[B2GP-PLYP-D3(BJ)//ωB97X-D3(BJ)] gas-phase ion-pair formation e⁻ + SiH(NEt2) → Si(NEt2)⁺ + H⁻ + e⁻ (remark: not checked against measurements): thermodynamic energy threshold E_thr at 0 K = 8.67 eV
[harmonic transition-state theory on r2SCAN+rVV10//rev-vdW-DF2] cleavage of iodine from surface-bound SiHI₂, with SiHI and I both staying adsorbed, on tetragonal MoSi₂(112) terminated by silicon (remark: the same calculation in rev-vdW-DF2 missed its lab check on barriers): decadic logarithm of the forward rate coefficient in s⁻¹ at 200 °C = 11.4, decadic logarithm of the forward rate coefficient in s⁻¹ at 300 °C = 11.5, decadic logarithm of the forward rate coefficient in s⁻¹ at 400 °C = 11.7, log10 of the reverse rate constant in s⁻¹ at 300 °C, per site at unit coverages = 6.6
[harmonic transition-state theory on r2SCAN+rVV10//rev-vdW-DF2] the reaction N2H4* → NH2NH* + H* on Ir(111) precovered with 7.8 NH per nm², 1.03 nm² cell (remark: the same calculation in rev-vdW-DF2 missed its lab check on clean surfaces' barriers; any barrier to entering the layer is left out): common logarithm of the reaction probability per surface collision from the gas phase at 300 °C, layer blocking not included = -2.1
[CCSD(T)//ωB97X-D3(BJ)] the gas-phase oxidative addition Pt(CH3)2 + SiH2Cl2 → PtH(SiHCl2)(CH3)2 (remark: the same calculation in ωB97M-V missed its lab check on transition metals' reaction enthalpies; a species has a lower, rearranged form; the bond is only partly broken in the product): enthalpy change of the reaction at 298 K = -108.5 kJ/mol
[r2SCAN+rVV10] substrate-free Hf₀.₅Zr₀.₅O₂ film 6 cation layers thick, cut parallel to the (110) plane of the tetragonal P42/nmc crystal, indexed on a 3.6 × 3.6 × 5.2 Å cell, Hf and Zr in alternate planes, 1×2 cell, bare, held to its symmetry (remark: not checked against measurements; keeps its phase only while its symmetry is held): longitudinal surface stress along the 5.06 Å edge of the surface cell (negative if compressive) = -0.06 N/m, surface stress ⊥ 5.06 Å cell edge (+ tensile, − compressive) = 1.14 N/m, absolute in-plane shear surface stress parallel to the 5.06 Å cell edge = 0.00 N/m
[HSE06 + Boltzmann transport with a constant mean free path] Li2 Mg1 Pb1 in Fm3̄m, structure optimized with r2SCAN (remark: not checked against measurements): [ρ(B) − ρ(0)]/ρ(0) (orbital, B ⊥ J, mean of three axes, Bλ = 100 T nm) = 1.4 %, [ρ(B) − ρ(0)]/ρ(0) (orbital, B ⊥ J, mean of three axes, Bλ = 1000 T nm) = 43 %, longitudinal orbital MR (three-axis average, field × mean free path = 100 T nm) = 0.93 %, longitudinal orbital MR (three-axis average, field × mean free path = 1000 T nm) = 15 %
[HSE] O vacancy in the vicinity of the a-In₃GaZn₂O₈/a-Al₂O₃ interface, 0.4 Å deep in the a-Al₂O₃ layer measured from interface 1, bonded to 3 Al (remark: one site in one model; one charge is only metastable; not converged with the cell's size; a lower structure may be missing; this method missed its lab check; includes rebonding): mass-weighted structural difference between the equilibrium geometries in charge states +2 and 0 = 18.7 amu^½ Å
[RPBE] F at the fcc Cu Σ9 (221)[11̄0] symmetric tilt GB, area per solute atom of 0.77 nm² (remark: the same calculation in r2SCAN missed its lab check): min E_seg vs. substitutional solute in bulk Cu (E_seg < 0: segregation favored) = -0.62 eV
[r²SCAN] GaN in P63mc, Mg on Ga's site at the threading edge (a-type) dislocation, Burgers vector 1/3⟨11-20⟩, line along [0001], glide plane (1-100), core structure: 5/7 ring, one defect per 10.4 Å of line (remark: this method missed its lab check in Si; an atom probe ranks the edge and mixed cores the other way): binding energy to the dislocation, positive if they attract, Fermi level 51% of the way up the gap, charge 0 at the core and -1 in the bulk = 0.90 eV, dislocation binding energy of the defect with charge 0, positive if attractive = 2.03 eV, dislocation binding energy of the defect with charge -1, positive if attractive = 0.81 eV
[r2SCAN ΔSCF on r2SCAN+rVV10 geometries] NH₂- and H-passivated Si(100)-2×1 (one of each per dimer, NH₂ lining one side of the row and H the other), surface N atom (bonded to 2 H and Si, and to Mo of the adsorbate; 0.1 Å above the adsorbate-free surface's top heavy atom; one of 2 alike) beside reacted MoO2Cl2 (split into Cl2MoO (on N) and O (on Si)), surface concentration Γ = 0.85 nm⁻² (remark: its lab check passed, but had no case like this; other products may be lower): N 1s BE (vs. E_vac of the adsorbate-free surface, one-point calibration to experiment) = 403.04 eV
[ωB97M-V//r2SCAN+rVV10] non-crystalline Si₃N₄ with 4.3 surface NH₂ and 4.3 surface NH per square nanometer, reaction N-H* + TiBr4 → N-TiBr3* + HBr, 1.16 nm² surface unit cell (remark: r2SCAN+rVV10 missed its lab check on barriers; its edge-sharing tetrahedra may be unusually reactive; one patch of a glass that a learned potential made; the saddle may be that of another motion; the slab has a lower form): E_TS − E(separated reactants) = -0.46 eV
[r2SCAN+rVV10] clean Mo(110) surface, reaction Hacac → acac* + H* (by O-H scission; Hacac = acetylacetone (enol)), 1.12 nm² surface unit cell: O–H separation at the saddle point for the bond that breaks = 1.27 Å, lower limit of the transition-state imaginary frequency = 1319 cm^-1
[TASK on r2SCAN geometries] Al-doped ZnO (P63mc, 2.08% of Zn sites substituted, 8.8×10²⁰ cm⁻³), periodic neutral impurities, r2SCAN lattice of the undoped host, spin-orbit coupling neglected (remark: the same calculation in HSE06 missed its lab check): computed energy gap change due to doping, between the band edges of host character = -0.026 eV
[rev-vdW-DF2] OH-terminated amorphous SiO₂ (4.1 OH nm⁻²), band of the Hf-Cl stretch of Cl bonded to Hf (one mode per cell) at the reacting site before the step O-H* + (O)2HfCl2* → (O)3HfCl* + HCl (earlier: HfCl4 binds at O-H and loses Cl as HCl, then the grafted group loses Cl as HCl to another O-H), 1.5 nm² supercell (remark: such values missed their lab check in r2SCAN+rVV10; one small patch, and a learned potential made the glass; less sure, as it couples to atoms that were held): harmonic wavenumber = 387 cm^-1
[PBE0-D3(BJ) on r2SCAN+rVV10 geometries] amorphous ZrO2, one Ar atom, at one cell's lowest site, centred 2.11 Å from the nearest atom of the undisturbed glass, closest contact Ar to O 2.64 Å (remark: not checked against measurements; a learned potential made the glass; bonds of the glass change): energy of solution from the gas phase (negative if energetically favourable) = 1.20 eV
[scalar-relativistic LDA] isolated neutral Rb–Xe atom pair, most stable electronic state found, E = 0 for the dissociated atoms (remark: not checked against measurements): interatomic potential at 0.3 Å = 11535.2 eV, interatomic potential at 0.35 Å = 7884.9 eV, interatomic potential at 0.4 Å = 5419.2 eV, interatomic potential at 0.45 Å = 3856.2 eV, interatomic potential at 0.5 Å = 2850.1 eV, interatomic potential at 0.6 Å = 1664.7 eV
[r2SCAN+rVV10] otherwise clean (2×1)-Si(001) with a lone Ge atom right below the active site, reaction PH2* → PH* + H* (decomposition of an adsorbed fragment; the group's H moves to a surface Si atom that is two bonds from its site, and its P atom bonds to a surface Si atom that is bonded to its site) at the two atoms of one dimer (Si-PH2 and Si-H), surface cell area 2.36 nm² (remark: not checked against measurements; a bare dimer is flat rather than buckled in some state): net energy change on reaction, ΔE = -0.14 eV, ΔE_r (product at best site found) = -0.70 eV
[r2SCAN+rVV10] bare Ni(111): electron work function = 4.99 eV
[rev-vdW-DF2] Mg in place of one Si atom 4.5 Å below the Si-terminated CoSi2(111) surface: height h of Mg above the top atoms of the bare surface = -4.48 Å, Mg displacement from the ideal lattice site = 0.05 Å, shortest Mg–Co distance = 2.42 Å, shortest Mg–Si distance = 2.70 Å, net charge on magnesium (Bader partitioning) = 1.48 e, maximum host-atom displacement = 0.15 Å
[r²SCAN] regular Si-Si bond with added N near the interface of nitrided SiO2 on Si(001), Si side of interface 1, d = 1.2 Å (remark: one site in one model; the same calculation in HSE06 missed its lab check): thermodynamic transition level ε(0/-1) relative to the Si valence band maximum = 0.19 eV
[HSE06 on r2SCAN geometries] amorphous oxide of Ga and Zn in the atomic ratio 1:1, O atom (bonded to 2 Ga and 1 Zn at 1.89 to 1.95 Å), undefected host, quenched structure no. 2 (remark: such values missed their lab check; a learned potential made the glass): NQCC C_Q for ¹⁷O = 3.85 MHz
[PBE0-D3(BJ)//ωB97X-D3(BJ)] GeO + OH dissociation channel of the isolated GeO(OH) molecule (remark: not checked against measurements): bond dissociation energy D_0 = 1.75 eV
[HSE06 on r2SCAN+rVV10 geometries] Hf dopant on the Al sublattice at the (101̄0)-plane 180° domain wall in wurtzite AlN, IDB*-type inversion domain wall (zigzag), defect in the +1 charge state, areal defect density 1/93 Å⁻², flat-wall migration (remark: not checked against measurements): energy barrier for moving the defect-free domain wall over the same wall area = 3.071 eV
[B2GP-PLYP-D3(BJ)//ωB97X-D3(BJ)] electron-impact cracking of SiF₃(O₂CH) gas to SiF₂(O₂CH)⁺ + F + 2e⁻ (remark: not checked against measurements): thermodynamic energy threshold E_thr at 0 K = 14.03 eV